Simulation summary

formula & space group & system & method & remark & result \\
\hline
PdIn & P6$_3$/mmc, No. 194 & on the lattice of AuIn & WC & without LO-TO splitting & top zone-centre optical mode 159 1/cm \\
TaNbNi & Ima2 & - & HSE06 hybrid DFT & - & DOS within ~0.4 eV of E$_F$ 0.726 states/eV per atom; polycrystalline shear modulus in the Voigt-Reuss-Hill approximation 78.80 GPa; E$_{VRH}$ 211.3 GPa; ω$_{max}$(Γ) of the simulation cell 345.2 1/cm; alloy formation enthalpy from the I4/mcm parent compounds Ta$_2$Ni and Nb$_2$Ni 0.088 meV per atom; VRH Poisson's ratio 0.341 \\
ZrAlZn & I4mm & - & PET-MAD-S 1.6 (machine-learned potential) & without LO-TO splitting & top zone-centre optical mode 272 1/cm \\
WPt$_5$ & P$\bar{6}$2m, No. 189 & +3% uniaxial strain along [1-100] & r2SCAN meta-GGA & - & DOS within ~0.2 eV of E$_F$ 1.016 states/eV per atom; energy relative to the unstrained structure 9.719 meV per atom; uniaxial normal stress (compression negative) 6.296 GPa \\